Simulation summary

crystal & symmetry & system & method & remark & surface formation energy [J/m²] \\
\hline
CsNa2H3 & Immm & (100) surface, 8.2 Å film & HSEsol & doubtful: it includes the strain energy of another functional's geometry & 0.29 \\
Zr$_4$CoPd & P4/mcc & (101) surface plane, d$_{slab}$ = 6.2 Å & DFT-HSE06 & doubtful: it includes the strain energy of another functional's geometry & 1.76 \\